Mg$_3$Pd$_4$Hg$_2$ (P$\bar{3}$m1)
functional: MACE-MPA-0 (machine-learned potential)
heat of formation: -0.5 eV atom⁻¹